{"formula": "FePd₃Ni₄", "sg": "I4/mmm", "xc": "PBEsol", "elastic stiffness constant C44 [GPa]": 125.0, "Hill-averaged Poisson ratio": 0.311, "longitudinal acoustic velocity (polycrystalline average) [km/s]": 5.678, "transverse elastic wave velocity in the polycrystal [km/s]": 2.973, "Debye temperature from elastic constants [K]": 430.0}
{"formula": "Pt₇Ge", "sg": "Fm-3m", "case": "-2% uniaxial deformation along [110]", "xc": "PBEsol", "volume [Å³ per atom]": 14.9}
{"formula": "Cu₃ZnAl₂", "sg": "Imma", "case": "(001)-plane biaxial strain: -3.6%", "xc": "MGGAC", "DOS within ~0.4 eV of EF [states/eV per atom]": 0.167}
{"formula": "Ru₄AgGa₅", "sg": "P4/mmm", "xc": "HISS", "computed energy band gap [eV]": 0.00}
{"formula": "Sc₃AuO₆", "sg": "P-1", "xc": "PBEsol", "computed energy band gap [eV]": 1.81}
{"formula": "Cs₄CrS₄", "sg": "I-42m", "xc": "optB88-vdW", "largest local magnetic moment (spin contribution) [μ_B]": 1.770}
{"formula": "B2 FeRh", "sg": "Pm-3m", "xc": "PBEsol", "formation energy per atom [eV/atom]": 0.03}
{"formula": "CaTe", "sg": "R-3m", "xc": "r2SCAN+D3(BJ)", "directionally averaged hole effective mass (harmonic mean) [mₑ]": 0.698}
{"formula": "Na₃Mn₂BiO₆", "sg": "C2", "xc": "HSE06", "mean bond length between the Bi site and its 6 nearest neighbours [Å]": 2.346}
{"formula": "VNiAs", "sg": "Pnma", "case": "+1% uniaxial deformation along [100]", "xc": "MGGAC", "DOS within ~0.4 eV of EF [states/eV per atom]": 0.594}
{"formula": "CdCu₄In", "sg": "F-43m", "xc": "vdW-DF-cx", "computed energy band gap [eV]": 0.00}
{"formula": "GaAl4N5", "sg": "I4/m", "case": "-4.5% uniaxial strain along [100]", "xc": "HSE06+BSE", "refractive index at 589 nm including excitonic effects": 2.398}
{"formula": "CrRh₄NiAl₂", "sg": "P4/mmm", "xc": "PBEsol", "crystallographic density Dx [g/cm³]": 9.238, "mean distance to the closest neighbouring atom [Å]": 2.562, "cell parameter a [Å]": 4.155, "cell parameter along the c axis [Å]": 5.999, "mean bond length between the Al site and its 8 nearest neighbours [Å]": 2.562}
{"formula": "TiPt₂Se₃Te₃", "sg": "P3m1", "xc": "rev-vdW-DF2", "DOS within ~0.2 eV of EF [states/eV per atom]": 0.460}
{"formula": "Sc₂Ni₉Ga", "sg": "P4/mmm", "case": "(001)-plane biaxial strain: -2.4%", "xc": "PBEsol", "cell parameter a [Å]": 3.547, "cell parameter along the c axis [Å]": 11.04, "crystallographic density Dx [g/cm³]": 8.226, "mean distance to the closest neighbouring atom [Å]": 2.492, "shortest bond length from Ni to its first coordination sphere [Å]": 2.476, "longest Ni bond length in the first coordination shell [Å]": 2.605}
{"formula": "MgAg₂SiTeSe₃", "sg": "Cm", "xc": "WC", "directionally averaged hole effective mass (harmonic mean) [mₑ]": 0.629}